Compound	Symmetry	Functional	Formation energy from the elements [eV/atom]
W7Mo	Pm-3, no. 200	DFT (PBEsol)	0.10
NbP	Cmcm, no. 63	DFT (PBEsol)	-0.88
Al2TaRu3	P4/mmm, no. 123	r2SCAN meta-GGA	-0.75
NbZrRuC	P-6m2, no. 187	PET-MAD-S 1.6 (machine-learned potential)	-0.50